Si₂C₃ (C2/m) (+1% uniaxial strain along [100]) was studied in GLLB-SC, where its computed band gap equals 1.73 eV.

C₄H₁₄Br₂CoN₂O₆ (P2₁/c) was studied in PBEsol, where its lowest optical phonon at the zone centre (negative if imaginary) equals 41.75 cm⁻¹.

Zr₄Mo₃ (I4/mmm) was studied in N12, where its volume equals 19.1 Å³/atom.

Within CHGNet 0.3.0 (machine-learned potential), Ba₃Fe₂CuO₈ (Pmmm) is found to have a lowest optical phonon at the zone centre (negative if imaginary) of -100.9 cm⁻¹.